Q: What does TPSS give for RuAg$_{2}$Cu$_{3}$ in P3m1 (remark: doubtful)?
A: The spin polarisation in the vicinity of the Fermi level is 5.36 %.

Task: estimate the r²SCAN+rVV10 result for V$_{2}$Sn$_{3}$S$_{6}$Se$_{4}$ in P3m1.
Answer: spin polarisation in the vicinity of the Fermi level 69.32 % and largest single-site spin moment (m$_{max}$) 1.400 Bohr magnetons

Task: estimate the r²SCAN result for MnFe$_{5}$CoGe in P2/m.
Answer: spin polarisation in the vicinity of the Fermi level -25.78 % and largest single-site spin moment (m$_{max}$) 2.927 Bohr magnetons

Q: What does rev-vdW-DF2 give for Hf$_{3}$VSe$_{8}$ in R$\bar{3}$m?
A: The spin polarisation in the vicinity of the Fermi level is 64.62 %.

Task: estimate the HLE17 result for WFeS₂Se₂ in C2/m (with the lattice vectors of SnWS₂Se₂) (remark: doubtful).
Answer: spin polarisation in the vicinity of the Fermi level -32.57 %

Q: What does PBEsol give for cubic SrVO$_{3}$ in Pm$\bar{3}$m (remark: doubtful: the k-mesh, or the interpolation on it, may be too coarse)?
A: The spin polarisation in the vicinity of the Fermi level is 10.09 % and the largest single-site spin moment (m$_{max}$) is 0.215 Bohr magnetons.

Q: What does PBEsol give for Tm$_{2}$PdPtAs$_{2}$ in P$\bar{4}$m2?
A: The spin polarisation in the vicinity of the Fermi level is -89.19 % and the largest single-site spin moment (m$_{max}$) is 1.536 Bohr magnetons.

Q: What does PBEsol give for NiAg in Pmma (alternating spin-up and spin-down (010) planes)?
A: The spin polarisation in the vicinity of the Fermi level is -35.86 % and the ΔE relative to the ferromagnetic (FM) start is 0.94 meV per Ni atom.

Task: estimate the HSE06 result for CrMg$_{6}$ in Fm$\bar{3}$m (remark: not the ground state; doubtful).
Answer: spin polarisation in the vicinity of the Fermi level -27.08 %

Q: What does AM05 give for MnFeNi4Ga2 in P4/mmm (+3% uniaxial strain along [001], other dimensions held)?
A: The spin polarisation in the vicinity of the Fermi level is -51.83 % and the largest single-site spin moment (m$_{max}$) is 3.346 Bohr magnetons.

Task: estimate the PBEsol result for Fe5RhCu2 in I4/mmm (remark: doubtful).
Answer: spin polarisation in the vicinity of the Fermi level -22.10 %

Q: What does PBEsol give for CoPt7 in Fm-3m (+2% biaxial strain in the (001) plane)?
A: The spin polarisation in the vicinity of the Fermi level is -33.62 %, the largest single-site spin moment (m$_{max}$) is 2.091 Bohr magnetons, the E$_{MCA}$ (positive: easy axis, negative: easy plane) is -0.038 meV/atom, the MAE per unit volume (positive for easy-axis anisotropy) is -0.409 MJ/m³, the M$_{orb}$ for the most magnetic atomic species is 0.042 Bohr magnetons and the strain energy per atom is 10.80 meV/atom.

Task: estimate the r²SCAN result for NbNi$_{5}$Pd$_{3}$ in Imm2 (in the NbPd$_{3}$Au$_{5}$ lattice).
Answer: spin polarisation in the vicinity of the Fermi level -67.87 % and largest single-site spin moment (m$_{max}$) 0.864 Bohr magnetons

Task: estimate the MN15-L result for CsIrF$_{6}$ in R$\bar{3}$m (+1.5% uniaxial deformation along [0001], cell otherwise fixed).
Answer: spin polarisation in the vicinity of the Fermi level -100 % and largest single-site spin moment (m$_{max}$) 1.427 Bohr magnetons

Q: What does PBEsol give for NaReF6 in R-3m?
A: The spin polarisation in the vicinity of the Fermi level is 100 % and the largest single-site spin moment (m$_{max}$) is 1.532 Bohr magnetons.

Task: estimate the r²SCAN+rVV10 result for ordered NbReS$_{0.5}$Te$_{3.5}$ in P3m1 (remark: doubtful: the cells may be in different spin or electronic states, so their differences needn't come from the stated change).
Answer: spin polarisation in the vicinity of the Fermi level 31.70 %